Simulation summary

Q: What does r2SCAN+rVV10 give for amorphous Si₀.₇₇Y₀.₂₃O₀.₄₆₆N₀.₉₄₆ (remark: a learned potential made the glass)?
A: The density is 3.523 g/cm³, the Young's modulus is 161 GPa, the mean coordination of the cations is 4.51, the mean bond length is 1.924 Å and the formation energy is -1.86 eV/atom.